GaHf3N2 [P63/mmc] by the bands' velocities (r2SCAN, with PBEsol's spin-orbit correction) => plasma energy in r2SCAN, with any correction for spin-orbit coupling 3.01 eV
Hf$_{3}$MgN$_{4}$ [No. 221] by the bands' velocities (r2SCAN, with PBEsol's spin-orbit correction) => plasma energy in r2SCAN, with any correction for spin-orbit coupling 6.68 eV
NaCl-type GaTe by the bands' velocities (r2SCAN, with PBEsol's spin-orbit correction) => plasma energy in r2SCAN, with any correction for spin-orbit coupling 7.58 eV
GaHf$_{4}$Ge [No. 97] by the bands' velocities (r2SCAN, with PBEsol's spin-orbit correction) => plasma energy in r2SCAN, with any correction for spin-orbit coupling 3.53 eV